{"formula": "Cd5SSeTe3", "sg": "R3m, #160", "xc": "r²SCAN", "volume [Å³ per atom]": 32}
{"formula": "P3Cl14Br", "sg": "I4/m, #87", "xc": "PET-OMAD-S+D3(BJ) (machine-learned potential)", "volume [Å³ per atom]": 24}
{"formula": "Co4Nb3Ge4", "sg": "Immm, #71", "xc": "GGA-PBEsol", "volume [Å³ per atom]": 14}
{"formula": "L12 NbCo3", "sg": "Pm-3m", "case": "+0.8% uniaxial strain along [001]", "xc": "GGA-PBEsol", "volume [Å³ per atom]": 12}
{"formula": "AuPdTi", "sg": "I4mm, #107", "case": "uniaxial strain ε = -2% along [110]", "xc": "DFT-LDA", "volume [Å³ per atom]": 15}
{"formula": "SnGeSe2", "sg": "C2/m, #12", "xc": "r²SCAN", "volume [Å³ per atom]": 25}
{"formula": "InGa3AlSb5", "sg": "Cm", "xc": "r²SCAN", "volume [Å³ per atom]": 30}
{"formula": "InO", "sg": "Immm, #71", "xc": "r²SCAN", "volume [Å³ per atom]": 18}
{"formula": "BeTe", "sg": "F-43m", "case": "-2.4% uniaxial strain along [110]", "xc": "GAM", "volume [Å³ per atom]": 23}
{"formula": "Cu3AsS2Se2", "sg": "Fmm2", "case": "+2.4% biaxial strain in the (100) plane", "xc": "r²SCAN", "volume [Å³ per atom]": 20}
{"formula": "La2Rh3Cd", "sg": "R-3m", "xc": "PET-MAD-S 1.6 (machine-learned potential)", "volume [Å³ per atom]": 20}
{"formula": "AgPtF6", "sg": "R-3, #148", "xc": "PET-MAD-S 1.6 (machine-learned potential)", "volume [Å³ per atom]": 14}